At the r²SCAN-D4//ωB97X-D3(BJ) level, the reactant complex (RC) for the abstraction Al(CH3)3(g) + CH3(g) → Al(CH2)(CH3)2(g) + CH4(g) (doublet spin state) (remark: not checked against measurements) shows a H − H(separated reactants) at 298 K of -28.4 kJ/mol.
According to PW6B95-D3(BJ)//ωB97X-D3(BJ), the reactant complex of the gas-phase oxidative addition RhCp + H2O → RhHCp(OH) (on the triplet surface) (remark: not checked against measurements) has a H − H(separated reactants) at 298 K of -51.4 kJ/mol.
According to PBE0-D3(BJ)//ωB97X-D3(BJ), the pre-reaction complex of the gas-phase reaction C6H5NH2 + SiCl(OSiH3)3 → HCl + Si(OSiH3)3(NHC6H5) (singlet; second reactant: a molecular model of a chloride; surface modeled: silica) (remark: not checked against measurements) has a H − H(separated reactants) at 298 K of -28.6 kJ/mol.
According to PW6B95-D3(BJ)//ωB97X-D3(BJ), the reactant complex of the gas-phase protolysis CoCl2 + HI → CoClI + HCl (quartet) (remark: not checked against measurements) has a H − H(separated reactants) at 298 K of -39.8 kJ/mol.
According to r²SCAN-D4//ωB97X-D3(BJ), the reactant complex of the gas-phase abstraction Ta((CH3)3CN)(N(CH3)2)3 + H → Ta(CH3C(CH2)(CH3)N)(N(CH3)2)3 + H2 (doublet spin state) (remark: not checked against measurements) has a H − H(separated reactants) at 298 K of -49.4 kJ/mol.
At the ωB97M-V//ωB97X-D3(BJ) level, the reactant complex of the gas-phase reaction Si(CH3)3(N(CH3)2) + Si(OH)(CH3)(OSiH3)2 → Si(CH3)(OSiH3)2(OSi(CH3)3) + HN(CH3)2 (singlet; second reactant: a molecular model of a silanol beside a methyl; surface modeled: a low-k organosilicate) (remark: not checked against measurements) shows a H − H(separated reactants) at 298 K of -48.0 kJ/mol.
According to PW6B95-D3(BJ)//ωB97X-D3(BJ), the reactant adduct of the vapor-phase abstraction step MoBr4 + H → MoBr3 + HBr (quartet state) (remark: not checked against measurements) has a H − H(separated reactants) at 298 K of -36.3 kJ/mol.
According to ωB97M-V//ωB97X-D3(BJ), the product complex of the gas-phase reaction Hf(CH3)2Cp2 + Si(NH2)4 → Hf(NHSi(NH2)3)(CH3)2Cp + CpH (singlet; second reactant: a molecular model of an amino group; surface modeled: silicon nitride) (remark: not checked against measurements) has a H − H(separated reactants) at 298 K of 20.2 kJ/mol.
According to ωB97M-V//ωB97X-D3(BJ), the post-reactive complex in the gas-phase abstraction reaction of NbF5 with SiCl3 to give NbF4 and SiCl3F (doublet spin state) (remark: not checked against measurements) has a H − H(separated reactants) at 298 K of -165.4 kJ/mol.
At the r²SCAN-D4//ωB97X-D3(BJ) level, the reactant complex of the gas-phase abstraction Ru(C6H6)(chd) + Cl → Ru(cyclo[CH2CHCHCHCHCH])(C6H6) + HCl (doublet; chd: 1,3-cyclohexadiene) (remark: not checked against measurements) shows a H − H(separated reactants) at 298 K of -182.8 kJ/mol.
At the r²SCAN-D4//ωB97X-D3(BJ) level, the pre-reactive complex in the gas-phase reaction of NbF5 with (CH3)3CNH2 forming Nb((CH3)3CNH)F4 and HF (spin singlet) (remark: not checked against measurements) shows a H − H(separated reactants) at 298 K of -126.8 kJ/mol.
At the r²SCAN-D4//ωB97X-D3(BJ) level, the product complex for the gas-phase ligand-exchange reaction RuOF4 + AlH3 → RuH(O)F3 + AlH2F (spin singlet) (remark: not checked against measurements) shows a H − H(separated reactants) at 298 K of -321.7 kJ/mol.
According to PW6B95-D3(BJ)//ωB97X-D3(BJ), the reactant complex of the gas-phase oxidative addition MoCp2 + Si2H6 → Mo(SiH3)2Cp2 (on the triplet surface) (remark: not checked against measurements) has a H − H(separated reactants) at 298 K of -18.3 kJ/mol.
According to PBE0-D3(BJ)//ωB97X-D3(BJ), the product complex for the gas-phase ligand-exchange reaction ReCl5 + Si2H6 → ReHCl4 + SiH3SiH2Cl (on the triplet surface) (remark: not checked against measurements; strong spin-orbit coupling is left out) has a H − H(separated reactants) at 298 K of -60.3 kJ/mol.
At the r²SCAN-D4//ωB97X-D3(BJ) level, the reactant complex of the gas-phase reaction MoH2Cp2 + Si(O)(OSiH3)2 → MoH(OSiH(OSiH3)2)Cp2 (singlet; second reactant: a molecular model of a silanone, which is an Si=O; surface modeled: silica) (remark: not checked against measurements) shows a H − H(separated reactants) at 298 K of -107.0 kJ/mol.
At the PBE0-D3(BJ)//ωB97X-D3(BJ) level, the reactant complex (RC) for the ligand-exchange reaction RhF6 + SiH2Cl2 → RhClF5 + SiH2ClF in the gas phase (quartet state) (remark: not checked against measurements) shows a H − H(separated reactants) at 298 K of -73.8 kJ/mol.
At the r²SCAN-D4//ωB97X-D3(BJ) level, the reactant complex of the gas-phase abstraction TiCl4 + SiH3 → TiCl3 + SiH3Cl (doublet) (remark: not checked against measurements) shows a H − H(separated reactants) at 298 K of -1.5 kJ/mol.
At the PW6B95-D3(BJ)//ωB97X-D3(BJ) level, the reactant complex of the gas-phase abstraction Ir(acac)(cod) + OH → Ir(cyclo[CH2CH2CHCHCH2CHCHCH])(acac) + H2O (doublet; acac: acetylacetonate, cod: 1,5-cyclooctadiene) (remark: not checked against measurements) shows a H − H(separated reactants) at 298 K of -133.5 kJ/mol.
According to ωB97M-V//ωB97X-D3(BJ), the product complex for the gas-phase ligand-exchange reaction Al(CH3)2Cl + SiCl4 → Al(CH3)Cl2 + SiCl3CH3 (spin singlet) (remark: not checked against measurements) has a H − H(separated reactants) at 298 K of -124.1 kJ/mol.
According to r²SCAN-D4//ωB97X-D3(BJ), the reactant complex (RC) for the ligand-exchange reaction Pt(CH2CHCH2)2 + Al(CH3)3 → Pt(CH2CHCH2)(CH3) + Al(CH2CHCH2)(CH3)2 in the gas phase (spin singlet) (remark: not checked against measurements) has a H − H(separated reactants) at 298 K of -51.6 kJ/mol.
According to PW6B95-D3(BJ)//ωB97X-D3(BJ), a ligand-transfer intermediate in the gas-phase reaction CuI + Zn(C2H5)2 → Cu(C2H5) + Zn(C2H5)I (spin singlet, new bonds made and old ones not yet broken, off-path) (remark: not checked against measurements) has a H − H(separated reactants) at 298 K of -115.6 kJ/mol.
According to PBE0-D3(BJ)//ωB97X-D3(BJ), an intermediate of the gas-phase silylation RuCp2 + SiH4 → Ru(SiH3)Cp + CpH (singlet, whose only reacting bonds are the old Ru-C and the new Ru-Si) (remark: not checked against measurements) has a H − H(separated reactants) at 298 K of 100.0 kJ/mol.
At the ωB97M-V//ωB97X-D3(BJ) level, the reactant complex of the gas-phase ligand exchange AlH(CH3)2 + SiH2I2 → AlH(CH3)I + SiH2ICH3 (singlet) (remark: not checked against measurements) shows a H − H(separated reactants) at 298 K of -27.4 kJ/mol.
According to PBE0-D3(BJ)//ωB97X-D3(BJ), the product complex for the gas-phase ligand-exchange reaction RuCl4 + AlH3 → RuHCl3 + AlH2Cl (spin singlet) (remark: not checked against measurements; a ground state's spin is unsure) has a H − H(separated reactants) at 298 K of -310.5 kJ/mol.
At the PBE0-D3(BJ)//ωB97X-D3(BJ) level, the pre-reactive complex in the gas-phase reaction of PtCl2(CO)2 with CH3CH(CH3)OH forming Pt(CH3CH(CH3)O)Cl(CO)2 and HCl (spin singlet) (remark: not checked against measurements) shows a H − H(separated reactants) at 298 K of -27.6 kJ/mol.
According to r²SCAN-D4//ωB97X-D3(BJ), the exit-channel complex of the gas-phase TiF4 + SiHCl3 → Ti(SiCl3)F3 + HF silylation (spin singlet) (remark: not checked against measurements) has a H − H(separated reactants) at 298 K of 157.7 kJ/mol.
According to ωB97M-V//ωB97X-D3(BJ), an intermediate of the gas-phase ligand exchange Rh(acac)(cod) + BH3 → RhH(cod) + BH2OC(CH3)(CHC(CH3)(O)) (singlet, with both the old and the new bonds; acac: acetylacetonate, cod: 1,5-cyclooctadiene) (remark: not checked against measurements) has a H − H(separated reactants) at 298 K of -76.3 kJ/mol.
At the r²SCAN-D4//ωB97X-D3(BJ) level, the gas-phase complex formed between Al(CH3)3 and Si(NH2)(OSiH3)3 before they react to yield Al(NHSi(OSiH3)3)(CH3)2 and CH4 (singlet; second reactant: a molecular model of an amino group on oxide; surface modeled: silicon oxynitride) (remark: not checked against measurements) shows a H − H(separated reactants) at 298 K of -90.3 kJ/mol.
According to PBE0-D3(BJ)//ωB97X-D3(BJ), the pre-reaction complex of the gas-phase insertion WOCl4 + SiCl2 → WO(SiCl3)Cl3 (spin singlet) (remark: not checked against measurements) has a H − H(separated reactants) at 298 K of -39.6 kJ/mol.
At the ωB97M-V//ωB97X-D3(BJ) level, the reactant complex of the gas-phase protolysis Co(tmeda)Cl2 + CH3OH → Co(tmeda)(CH3O)Cl + HCl (quartet; tmeda: tetramethylethylenediamine) (remark: not checked against measurements) shows a H − H(separated reactants) at 298 K of -50.7 kJ/mol.
At the r²SCAN-D4//ωB97X-D3(BJ) level, the product complex of the gas-phase ligand exchange RhCl3 + Zn(C2H5)2 → Rh(C2H5)Cl2 + Zn(C2H5)Cl (singlet) (remark: not checked against measurements; a ground state's spin is unsure) shows a H − H(separated reactants) at 298 K of -340.9 kJ/mol.
According to PBE0-D3(BJ)//ωB97X-D3(BJ), the product complex of the gas-phase ligand exchange Rh(hfac)(CO)2 + AlH3 → RhH(CO)2 + AlH2(hfac) (singlet; hfac: hexafluoroacetylacetonate) (remark: not checked against measurements) has a H − H(separated reactants) at 298 K of -266.5 kJ/mol.